Simulation summary

Within DFT-r2SCAN, Zr3Si5C8 (space group P3m1) is found to have an average electron effective mass of 0.87 mₑ.
C$_{10}$H$_6$Cl$_2$N$_2$S$_2$ (space group P$\bar{1}$, no. 2) (at 3 GPa) was studied in optB88-vdW, where its average electron effective mass equals 0.77 mₑ.